Simulation summary

CdHgS2 (space group P21/m) by GLLB-SC → hole mass (harmonic mean over directions) 0.362 m_e
ordered Rb1.5K0.5CuAs (space group Pm) by BEEF-vdW (remark: doubtful) → hole mass (harmonic mean over directions) 2.273 m_e
MgHCl (space group P6_3/mmc), +2.25% biaxial strain in the (11-20) plane by PBEsol → hole mass (harmonic mean over directions) 0.776 m_e, energy relative to the unstrained cell 2.615 meV/atom, mean in-plane stress, positive in tension 1.121 GPa
Mg2CdZn2O5 (space group I-4m2) by LMBJ → hole mass (harmonic mean over directions) 2.484 m_e
BaPb2Te3 (space group P-3m1), +1% biaxial strain in the (0001) plane by rMS-RPBEl → hole mass (harmonic mean over directions) 0.377 m_e, energy relative to the unstrained cell 1.032 meV/atom, mean in-plane stress, positive in tension 0.468 GPa
AsS2 (space group C2/m), +2% uniaxial strain along [010], other dimensions held by vdW-DF-C09 → hole mass (harmonic mean over directions) 0.377 m_e
ZnGeF6 (space group P-31c) by PBEsol (remark: doubtful: two programs disagree under PBEsol) → hole mass (harmonic mean over directions) 4.828 m_e
Y2SnTe4 (space group P-1), P-1 order by PBEsol → hole mass (harmonic mean over directions) 0.432 m_e, energy relative to the C2/m order -2.600 meV/atom
HfSn4Se10 (space group P-3m1), -1% biaxial strain in the (0001) plane by LDA → hole mass (harmonic mean over directions) 0.262 m_e
PtO2, sheet by LDA → hole mass (harmonic mean over directions) 3.310 m_e, mean in-plane Young's modulus of the sheet 141.5 N/m
orthorhombic tridymite (SiO2) (space group C222_1) by PBEsol+D3 (remark: doubtful) → hole mass (harmonic mean over directions) 2.761 m_e
C4H16Cl6N2Pt (space group Immm) by r2SCAN+rVV10 (remark: doubtful) → hole mass (harmonic mean over directions) 4.602 m_e